PBEsol gives the (10-11) surface of Sm2O2S in P-3m1 (5.9 Å film) a calculated band gap of 0.00 eV.